Computed values

r²SCAN predicts that the (010) surface of silica (SiO2) [Cc] has a surface energy σ of 2.2 J m⁻². In experiments on SiO2 (amorphous), the mean surface energy is 0.26 J/m² (296 K, total surface energy, anhydrous, heat of solution).
r²SCAN gives the (100) surface of RuPdAl2 [P4/mmm] a surface energy σ of 2.0 J m⁻².
r²SCAN gives the (0001) surface of Ti4GeB4N [P-6m2] a surface energy σ of 2.7 J m⁻².
r²SCAN predicts that the (11-2) surface of SmAcBe2O5 [Cc] has a surface energy σ of 1.1 J m⁻².
r2SCAN+rVV10 gives the (100) surface of Ga2Se5 [I4/m] a surface energy σ of 0.3 J m⁻².
r²SCAN predicts that the (111) surface of Th3PoO8 [Pm-3m] has a surface energy σ of 0.9 J m⁻².
r²SCAN predicts that the (011) surface of YTa2O6 [Pmc21] has a surface energy σ of 1.1 J m⁻².
r²SCAN gives the (132) surface of Zn2GeSiSb4 [I-4] (remark: may be polar) a surface energy σ of 0.7 J m⁻².